At the PBEsol level, SnVTi2 (P4/mmm) shows a cell length a of 3.297 Å, a lattice parameter c of 6.061 Å, a calculated density of 6.691 g/cm^3, a mean nearest-neighbor separation of 2.740 Å and a shortest interatomic contact of 2.696 Å.
At the MACE-MPA-0 (machine-learned potential) level, Rh5Cr2 (C2/c) (remark: without LO-TO splitting) shows a maximum zone-center phonon frequency (no LO-TO splitting) of 241 cm-1.
According to PET-OMat-S (machine-learned potential), neutral P on the As site (site 1 of 3) in Al5InP3As3 (P3m1) (36-atom cell, μ_i = μ_i(pure element)) has an E_form of -0.30 eV.
According to r2SCAN, the (100) RhCuSrSb2 surface (P4/nmm) (thickness t = 4.5 Å) (remark: doubtful) has a work function Φ of 3.47 eV.
At the PBEsol level, an Al-for-Ni substitution in BiNiIn (F-43m) (1 out of 8) shows an energy of substitution of 0.82 eV.
According to MS-PBEl, Ba2Sr2Pd2Au (R3m) (remark: doubtful: it includes the strain energy of another functional's geometry) has a formation enthalpy of -0.45 eV atom⁻¹.
According to PET-OMAD-S (machine-learned potential), Ti4N3 (I4/mmm) has a G_H of 121.5 GPa, an aggregate Young's modulus Y (VRH) of 306.8 GPa, an elastic stiffness c11 of 452.8 GPa, an elastic stiffness c12 of 102.8 GPa, an elastic stiffness c13 of 108.1 GPa and an elastic stiffness c33 of 397.8 GPa.
At the r2SCAN level, a Mn-for-Ta substitution in Zn2PtTa (P4mm) (1 out of 8) shows an energy of substitution of 0.43 eV.